Simulation summary

orthorhombic Ca-Ru-Ga compound CaRuGa4 in #51; r2SCAN meta-GGA; real dielectric function ε1(633 nm): 5.9; Im(ε) at 633 nm: 20
rhombohedral magnesium hafnium nitride MgHfN2 in #166; r2SCAN meta-GGA; Pugh's ductility index (B/G): 1.37; compressional wave velocity: 6.75 km/s; sound velocity vT (shear mode): 4.11 km/s; average speed of sound: 4.53 km/s; characteristic Debye temperature Θ: 603 K; minimal lattice thermal conductivity (k_min): 1.7 W/m·K